Calculated properties

With DFT-HSE06, we obtain for CsC2O2 in C2/m (+2.4% uniaxial strain along [010], other dimensions held) a computed band gap of 4.2 eV.
Calculations on Pb1 S8 Sn3 in R-3 with DFT (LDA) yield a computed band gap of 0.2 eV.